| Formula | Space group | Functional | Width of hyperbolic range [eV] | Mean interband ε2 from 800 to 2500 nm |
|---|---|---|---|---|
| Ba2AuZnSn2 intermetallic | P-6m2, No. 187 | r2SCAN meta-GGA | 0.14 | 18 |